DFT results

We ran scalar-relativistic r2SCAN on the Cd–Tl pair (neutral atoms, isolated) (lowest electronic state found, positive if the Tl end is positive) and found that its dipole moment function μ(R) at R = 1.5 Å is -0.08 D, its dipole moment function μ(R) at R = 1.6 Å is 0.44 D, its dipole moment function μ(R) at R = 1.8 Å is 0.28 D, its dipole moment function μ(R) at R = 2 Å is 0.13 D, its dipole moment function μ(R) at R = 2.2 Å is 0.03 D and its dipole moment function μ(R) at R = 2.4 Å is -0.03 D.
We ran r2SCAN+rVV10 on wurtzite-structure ZnO ((0001) film at -3% biaxial strain) (remark: not checked against measurements) and found that its piezoelectrically stiffened longitudinal sound velocity along the c axis is 7.13 km s⁻¹.
When the formation of the loosely bound complex NHI⁻ and a free H atom by DEA to NH₂I in the gas phase is calculated with r2SCAN-D4//ωB97X-D3(BJ) (remark: not checked against measurements; a ground state's spin is unsure), the E_th (thermochemical, 0 K) is 2.27 eV.
When the V–Lu pair (neutral atoms, isolated) (lowest electronic state found, relative to the separate atoms) is calculated with scalar-relativistic Hartree-Fock (remark: not checked against measurements), the E_int at R = 0.3 Å is 9122.3 eV, the E_int at R = 0.35 Å is 6065.5 eV, the E_int at R = 0.4 Å is 4121.5 eV, the E_int at R = 0.45 Å is 2855.2 eV, the E_int at R = 0.5 Å is 2030.8 eV and the E_int at R = 0.6 Å is 1099.4 eV.
We ran rev-vdW-DF2 with HSE06 band edges on the point defect Pᵢ in YAG (Y₃Al₅O₁₂) (with the pure elements as reservoirs) (remark: a lower state may be missing; an unsure finite-size correction; not checked against measurements) and found that its ΔH_f (E_F = E_VBM + E_g/2) is 4.67 eV and its stable charge state q at midgap E_F is 3 e.
When the etch step (*Ge)2(*GeF)GeF + HF(g) → (*Ge)(*GeF)GeF2 + *GeH (HF breaking the Ge-Ge back bond) on Ge(100)-(2×1), with one F on each dimer atom (1.28 nm² cell) is calculated with HSE06-D3(BJ)//r2SCAN+rVV10 (remark: not checked against measurements), the binding energy of the reactant to the surface (negative if bound) is -0.47 eV and the reaction energy from separated reactants to product is 0.37 eV.
When an M-phase (P21/c) HfO₂ (-101) film with 8 layers of metal ions and vacuum on both sides (with 3 × (O replaced by 2 F) on each face per 35 Å² cell) is calculated with LDA on r2SCAN+rVV10 geometries (remark: not checked against measurements), the surface formation energy (mean of both faces, relative to the crystal and free HF and H2O at 0 K) is -1.0 J m⁻², the energy measured from bulk monoclinic (P21/c) and reservoirs of free HF and H₂O at 0 K is -258.6 meV per cation, the total-energy change per oxygen atom of the bare film replaced by 2 F, with uptake of HF and release of H₂O (exothermic if negative) is -1.926 eV and the abs. face-to-face vacuum-level offset is 0.01 eV.
When the reaction SiCl4(g) → SiCl3* + Cl* (dissociative adsorption) at two neighbouring atoms of a step's edge (bare Si and bare Si) on H-covered 4H-SiC(000-1) with bilayer steps, apart from the reacting sites (2.62 nm² cell) is calculated with r2SCAN+rVV10 (remark: this method missed its lab check on barriers; a spin crossing wasn't calculated; its electronic state is in doubt), the forward reaction barrier from the adsorbed state is 0.49 eV, the reverse reaction barrier is 3.13 eV and the overall energy barrier (largest rise from any state to a later one) is 0.49 eV.
When the aqueous cleavage of the B-N bond of B(OH)2-NHBH2 (a cluster model of boron nitride) by HF with H3O⁺ (3 further explicit waters, etchant at 1 mol/L, its parts already together, associative path) is calculated with DLPNO-CCSD(T)/CBS//B3LYP-D4 plus ωB97M-V/SMD solvation (remark: this method missed its lab check), the maximum Gibbs energy rise from the reactants or any minimum to a later transition state at 25 °C is 65.3 kJ mol⁻¹ and the common logarithm of the transition-state theory (TST) rate per bond per second with 1 molar pre-associated etchant at 25 °C is 1.3.
When the reaction AlHF2* → AlF2* + H* on Al-terminated Al3Ta(110) is calculated with r2SCAN+rVV10//rev-vdW-DF2 (remark: the same calculation in rev-vdW-DF2 missed its lab check; the top lies below the separated reactants or products), the activation barrier relative to the adsorbed reactant is 0.64 eV and the transition-state energy referenced to the vapor-phase reactant is -1.76 eV.
We ran transition-state theory on HSE06-D3(BJ) on r2SCAN+rVV10 geometries on one HCl molecule on unsupported monolayer h-BN containing a four-vacancy cluster (one N site and its three first neighbors) with substitutional O at its 6 edge sites (remark: not checked against measurements; rough, by a factor of ten or more; no tunnelling) and found that its log10 of the through-sheet barrier-crossing rate (s⁻¹ per pore, from the gas phase at 1 bar, 25 °C) is -24.8 and its log10 of the through-sheet barrier-crossing rate (s⁻¹ per pore, from the gas phase at 1 bar, 400 °C) is -8.2.
When a nearest-neighbor F_O–Va_O pair in corundum (Al₂O₃) (charge 0, spin 1/2, about C1 symmetry, nucleus: O with 4 Al at 1.85 to 1.97 Å, 3.37 Å from the atom with the most spin) is calculated with PBEsol on HSE06 geometries, the isotropic ¹⁷O hyperfine constant A_iso is -30.2 MHz, the oxygen-17 anisotropic hyperfine constant b, defined by A∥ = a + 2b is -2.78 MHz, the nuclear quadrupole coupling constant of ¹⁷O is 2.09 MHz and the Voronoi spin population of the atom is 0.022 electrons.
When the binding of C₃H₂O₄²⁻ to [Ru(C₃H₂O₄)(H₂O)₄]⁺ in water to give [Ru(C₃H₂O₄)₂(H₂O)₂]⁻ and 2 H₂O (ligand, in any protonation state: malonate) is calculated with ωB97M-V/SMD//B3LYP-D4 with no outer waters (remark: this method missed its lab check; the method's mean absolute error on like measurements is 8.1 log units), the log10 of the association constant at 25 °C is 21.7 and the standard Gibbs free energy of reaction at 25 °C is -123.8 kJ mol⁻¹.
When the etch step (*N)2SiF2 + HCl(g) → (*N)SiClF2 + *NH (HCl breaking the Si-N back bond; once the site has reacted with 1 HF) on a-Si₃N₄ surface model with 4.3 NH₂ sites and 4.3 NH sites per nm² (at the Si that starts bonded to F at 1.59, F at 1.61, N at 1.73 and N at 1.75 Å, whose 1.73 Å bond breaks, 1.16 nm² cell) is calculated with HSE06-D3(BJ)//r2SCAN+rVV10 (remark: not checked against measurements; its edge-sharing tetrahedra may be unusually reactive; one patch of a glass that a learned potential made; one site of one small amorphous model; the surface is metastable, as it has a lower form), the reaction energy from separated reactants to product is 0.62 eV.
We ran hybrid DFT (HSE06) on the point defect Al_Si in α-quartz SiO₂ in P3₂21 (in its lowest form at each charge) (remark: the supercell may bias an open shell's anisotropy; not checked against measurements) and found that its ΔE^f (q = 0, hydrostatic, ΔV/V_0 = -1.5%) is 28 meV, its ΔE^f (q = 0, hydrostatic, ΔV/V_0 = +1.5%) is -28 meV, its E_form(ε_biax = -2%) − E_form(ε_biax = 0), (001) plane, q = 0 is 75 meV, its E_form(ε_biax = +2%) − E_form(ε_biax = 0), (001) plane, q = 0 is -76 meV, its strain-induced shift in formation energy for the lowest-energy defect orientation, uniaxial stress along [100], -1% strain, q = 0 is 8 meV and its strain-induced shift in formation energy for the lowest-energy defect orientation, uniaxial stress along [100], +1% strain, q = 0 is -24 meV.
When MoCl* dissociation to Mo* and Cl* on Mo(321) at a preadsorbed Si coverage of 16.2 nm⁻² (1.11 nm² cell) is calculated with harmonic transition-state theory on r2SCAN+rVV10//rev-vdW-DF2 (remark: the same calculation in rev-vdW-DF2 missed its lab check on clean surfaces' barriers; the surface itself rearranges; the layer rearranges into a higher form than its reference, and a lower one may exist), the log10 of the reverse reaction rate per site in s⁻¹ at unit coverages and 300 °C is 9.7.
We ran rev-vdW-DF2 on r2SCAN+rVV10 geometries on the reaction Si-O + H2 → Si-H + H-O of one molecule with one Si-O bond in P-doped amorphous SiO2 (PSG) with eight Si atoms for every P atom (simulation cell Si₃₂P₄O₇₄) (at one 1.62 Å bond picked as typical, with the attacked Si bonded to 4 O, and the leaving O to 2 Si at an angle of 137° to the bond) (remark: barely checked against measurements; the glass is a bond-switching model; probably about 0.2 eV too low, to judge by coupled cluster on molecules) and found that its saddle-point energy (isolated molecule + pristine glass taken as zero) is 2.59 eV and its activation energy relative to the molecule's lowest-energy state next to the bond is 2.52 eV.
We ran r2SCAN ΔSCF on r2SCAN+rVV10 geometries on a C atom (in C2H5S; bonded to 3 H and C) of reacted EtSH (split into C2H5S (on Zr) and H (on O)) on monoclinic ZrO₂(-111) hydroxylated to 4.5 bridged OH groups/nm² (coverage 0.75 per nm²) (remark: not checked against measurements; other products may be lower) and found that its C 1s binding energy shift relative to C bonded to 3 H and C in gas-phase ethanethiol is -1.60 eV, its initial-state part of the C 1s shift (relative to C bonded to 3 H and C in gaseous EtSH) is -0.26 eV and its final-state (screening) part of the C 1s shift (relative to C bonded to 3 H and C in gaseous EtSH) is -1.34 eV.
When the bond scission of adsorbed SiHF₂ that gives SiHF* and F* on tungsten (110) is calculated with RPBE//rev-vdW-DF2 (remark: not checked against measurements), the energy of reaction with all species adsorbed separately is -0.04 eV.
We ran r2SCAN+rVV10 on r2SCAN geometries on In_i in amorphous Al₂O₃ (charge +2, Fermi level at mid-gap, mean over cells' lowest sites) (remark: not checked against measurements; a learned potential made the glass) and found that its heat of solution relative to bulk In is 2.06 eV and its solution energy (atomic In reference) is -0.59 eV.
When a Zn atom (neighbours O at 1.90, 1.92 and 1.94 Å; nearest metal Ga at 2.69 Å; 5.12 Å from the defect) at an O vacancy holding one H (charge 0; as H on metal; the missing O was bonded to 3 In and 1 Ga; nearest metals In at 2.2 Å, Ga at 2.5 Å, In at 2.7 Å, In at 2.9 Å and Zn at 3.4 Å) in amorphous indium gallium zinc oxide with an atomic ratio of In:Ga:Zn = 5:1:6 is calculated with HSE06 on r2SCAN geometries (remark: not checked against measurements; a learned potential made the glass; it may ionize in a larger cell; the isotropic part lacks core polarization; this form is never the stable one in HSE06), the a_iso(⁶⁷Zn) is 151 MHz, the smallest-magnitude ⁶⁷Zn A-tensor principal component is 139 MHz, the ⁶⁷Zn hyperfine principal value (intermediate in magnitude) is 141 MHz and the ⁶⁷Zn hyperfine principal value (largest in magnitude) is 173 MHz.
We ran ωB97X-D3(BJ) on the transition state of the gas-phase silylation Cu(acac)2 + Si2H6 → Cu(SiH3)(acac) + SiH3OC(CH3)(CHC(CH3)(O)) (doublet path; acac: acetylacetonate) and found that its magnitude of the imaginary vibrational frequency is 109 1/cm, its copper–silicon interatomic distance for the additional bond joining the reactants is 2.59 Å, its Mayer bond order of the additional Cu–Si bond between the two reactants is 0.29, its sum of Hirshfeld atomic charges Σq over the fragment from reactant 1 is 0.16 e and its sum of atomic spin populations over the first reactant is 0.79.
When the aqueous oxidation of the Si-H bond of SiH(SiH3)2-H (a cluster model of silicon) by Cl2 (3 further explicit waters, etchant at 1 mol/L, one-step oxidation) is calculated with ωB97M-V/SMD//B3LYP-D4 (remark: this method missed its lab check), the gas-phase electronic contribution to the activation free energy at 25 °C is 0.0 kJ mol⁻¹, the continuum solvation contribution to the Gibbs energy of activation at 25 °C is 0.9 kJ mol⁻¹, the ZPE contribution to ΔG‡ at 25 °C is 3.2 kJ mol⁻¹, the thermal enthalpy term ΔH‡_therm of the Gibbs energy of activation at 25 °C is 1.7 kJ mol⁻¹ and the entropic contribution (−TΔS‡) to the Gibbs free energy of activation at 25 °C is 47.0 kJ mol⁻¹.
When a Zn atom (bonded to 4 O; 2.58 Å from the defect) at interstitial H (charge +1; as a hydroxyl; nearest metals In at 2.3 Å, In at 2.6 Å, Zn at 2.6 Å, In at 2.6 Å and In at 2.8 Å) in amorphous indium gallium zinc oxide with an atomic ratio of In:Ga:Zn = 4:1:1 is calculated with DFT (r2SCAN) (remark: not checked against measurements; a learned potential made the glass; without the cell's charged background, about 0.2 eV higher per unit of positive charge; with the core hole its sign may differ), the initial-state ΔBE(Zn 1s) vs. the Zn mean in the defect-free film is 0.26 eV and the ΔE_B(Zn 1s, initial state) with respect to the same site in the defect-free cell is 0.06 eV.